Calculated properties

r²SCAN+rVV10 gives CaHSeI [Pmn21] a pressure coefficient of the mean refractive index of 27.70 10⁻³ per GPa, a stress-optical constant C_max of 15.86 per TPa, a highest AO figure of merit for longitudinal acoustic waves of 30.8 10⁻¹⁵ s³/kg and a max. Brillouin FOM (n⁷p²/ρv) of 554.1 10⁻⁹ m² s/kg.
r²SCAN+rVV10 gives BBiMgO4 [Pbcn] a pressure coefficient of the mean refractive index of 14.07 10⁻³ per GPa, a stress-optical constant C_max of 7.74 per TPa, a highest AO figure of merit for longitudinal acoustic waves of 21 10⁻¹⁵ s³/kg and a max. Brillouin FOM (n⁷p²/ρv) of 326.5 10⁻⁹ m² s/kg.
r²SCAN+rVV10 gives scheelite-type silver pertechnetate a pressure coefficient of the mean refractive index of 47.41 10⁻³ per GPa, a stress-optical constant C_max of 42.65 per TPa, a highest AO figure of merit for longitudinal acoustic waves of 199 10⁻¹⁵ s³/kg and a max. Brillouin FOM (n⁷p²/ρv) of 4897.7 10⁻⁹ m² s/kg.
r²SCAN+rVV10 gives Zn(NH3)CN2 [P212121] a pressure coefficient of the mean refractive index of 22.56 10⁻³ per GPa, a stress-optical constant C_max of 40.4 per TPa, a highest AO figure of merit for longitudinal acoustic waves of 16.07 10⁻¹⁵ s³/kg and a max. Brillouin FOM (n⁷p²/ρv) of 383.1 10⁻⁹ m² s/kg.
r²SCAN+rVV10 predicts that CsCu3O2 [P-3m1] has a pressure coefficient of the mean refractive index of 43.96 10⁻³ per GPa, a stress-optical constant C_max of 36 per TPa, a highest AO figure of merit for longitudinal acoustic waves of 103.56 10⁻¹⁵ s³/kg and a max. Brillouin FOM (n⁷p²/ρv) of 937.4 10⁻⁹ m² s/kg.
r²SCAN+rVV10 gives SrZnOS [P63mc] a pressure coefficient of the mean refractive index of 2.15 10⁻³ per GPa, a stress-optical constant C_max of 9.58 per TPa, a highest AO figure of merit for longitudinal acoustic waves of 1.40 10⁻¹⁵ s³/kg and a max. Brillouin FOM (n⁷p²/ρv) of 93.0 10⁻⁹ m² s/kg.
DFT (PBEsol) predicts that K2S3SbTl [P213] has a pressure coefficient of the mean refractive index of 151.85 10⁻³ per GPa, a stress-optical constant C_max of 75.95 per TPa, a highest AO figure of merit for longitudinal acoustic waves of 513.53 10⁻¹⁵ s³/kg and a max. Brillouin FOM (n⁷p²/ρv) of 3830.5 10⁻⁹ m² s/kg.
r²SCAN+rVV10 gives ClF2Rb [R-3m] a pressure coefficient of the mean refractive index of 17.11 10⁻³ per GPa, a stress-optical constant C_max of 8.4 per TPa and a highest AO figure of merit for longitudinal acoustic waves of 8.99 10⁻¹⁵ s³/kg.
DFT (r2SCAN) predicts that H3Na3SSe2 [P3m1] has a pressure coefficient of the mean refractive index of 23.54 10⁻³ per GPa, a highest AO figure of merit for longitudinal acoustic waves of 18.72 10⁻¹⁵ s³/kg and a max. Brillouin FOM (n⁷p²/ρv) of 437.4 10⁻⁹ m² s/kg.
r²SCAN+rVV10 predicts that Sb3AsO6 [P21] has a pressure coefficient of the mean refractive index of 49.44 10⁻³ per GPa, a stress-optical constant C_max of 15.81 per TPa, a highest AO figure of merit for longitudinal acoustic waves of 104.8 10⁻¹⁵ s³/kg and a max. Brillouin FOM (n⁷p²/ρv) of 1430.4 10⁻⁹ m² s/kg.
r²SCAN+rVV10 predicts that sodium hydrogen selenide [R3m] has a pressure coefficient of the mean refractive index of 24.66 10⁻³ per GPa, a highest AO figure of merit for longitudinal acoustic waves of 24.23 10⁻¹⁵ s³/kg and a max. Brillouin FOM (n⁷p²/ρv) of 499.4 10⁻⁹ m² s/kg.
DFT (PBEsol) predicts that lanthanum fluoride [P63/mmc] has a pressure coefficient of the mean refractive index of 1.91 10⁻³ per GPa, a stress-optical constant C_max of 10.96 per TPa, a highest AO figure of merit for longitudinal acoustic waves of 1.37 10⁻¹⁵ s³/kg and a max. Brillouin FOM (n⁷p²/ρv) of 15.3 10⁻⁹ m² s/kg.